{"compound": "monoclinic Cu2SiS3", "space_group": "Cc", "method": "LDA", "remark": "doubtful: it includes the strain energy of another functional's geometry", "formation energy per atom [eV/atom]": -0.58}
{"compound": "MgRh2Si", "space_group": "Fm-3m", "method": "r2SCAN+D3(BJ)", "formation energy per atom [eV/atom]": -0.84}
{"compound": "BaSrCaRuO6", "space_group": "F-43m", "method": "LDA", "remark": "not the ground state; doubtful", "formation energy per atom [eV/atom]": -2.68}
{"compound": "SrMgZnAuGa2", "space_group": "C2/m", "method": "GGA-PBEsol", "formation energy per atom [eV/atom]": -0.46}
{"compound": "BaSr3Pd", "space_group": "Pm-3m", "method": "GGA-PBEsol", "formation energy per atom [eV/atom]": -0.25}
{"compound": "BaSe2", "space_group": "C2/c", "method": "GGA-PBEsol", "formation energy per atom [eV/atom]": -1.41}
{"compound": "Y8Cu5AuZn2", "space_group": "I4/mmm", "method": "BEEF-vdW", "remark": "doubtful: it includes the strain energy of another functional's geometry", "formation energy per atom [eV/atom]": -0.36}
{"compound": "Hf2SnSe5Te", "space_group": "Cm", "method": "MS-PBEl", "remark": "doubtful: it includes the strain energy of another functional's geometry", "formation energy per atom [eV/atom]": -0.90}